Simulation summary

PBEsol on HSE06 geometries predicts that the complex formed by a Sb substitutional on Sn and a Sn vacancy (SbSn–VSn) in rutile SnO2 (charge -2, spin 1/2, about C1 symmetry, nucleus: Sn with 6 O at 2.06 to 2.07 Å, 3.56 Å from the atom with the most spin) (remark: not fully relaxed; the isotropic part lacks core polarization) has a ¹¹⁹Sn isotropic hyperfine parameter of 36.9 MHz and a ¹¹⁹Sn dipolar hyperfine coupling T (A∥ = a_iso + 2T) of -0.95 MHz.